Bi3InS6 (P21/m); PBEsol; heat of formation -0.43 eV/atom
Zn4Si4Bi6SbP (P1); LDA (remark: doubtful: it includes the strain energy of another functional's geometry); heat of formation 0.26 eV/atom
KSeO4F (P-1); r2SCAN (remark: doubtful: it includes the strain energy of another functional's geometry); heat of formation -0.94 eV/atom
WPd5Cu4 (P4/mmm); r²SCAN+SOC (remark: doubtful: it includes the strain energy of another functional's geometry); heat of formation -0.08 eV/atom
La4Co2Zn3 (P2/m); r2SCAN; heat of formation -0.18 eV/atom
Pt2FeNi2Si2 (C2/m); HSE06; heat of formation -0.53 eV/atom
AlS (C2/m); r²SCAN+D3(BJ); heat of formation -1.02 eV/atom
Zn2Ga2Al3 (C2/m); r²SCAN+SOC; heat of formation 0.07 eV/atom